DFT results

W2RuNi2Si4 [P3m1]; r2SCAN+rVV10; density of states within about 0.2 eV of the Fermi energy: 0.400 states/eV per atom
MgSc2MnO6 [R-3], (11-20) surface, 7.9 Å film; DFT-HSE06; largest on-site spin moment: 2.736 Bohr magnetons
A15 Cr3Si, Ge_Cr center, substitution level 1/24; DFT-HSE06; density of states within about 0.4 eV of the Fermi energy: 0.472 states/eV per atom
Y4PtGa3 [P1], Pt_i[0] center, 32-atom supercell, referenced to the pure elements; MS-B86bl (remark: doubtful: it includes the strain energy of another functional's geometry); formation energy: 0.03 eV